Computed values

With r2SCAN+rVV10, we obtain for Si(nPr)Cl3 adsorbed on Ru(0001), with a full layer of H in fcc hollows (intact molecule, surface coverage 0.99 nm^-2) a smallest interatomic distance between non-bonded adsorbate H and surface Ru atoms of 3.06 angstrom.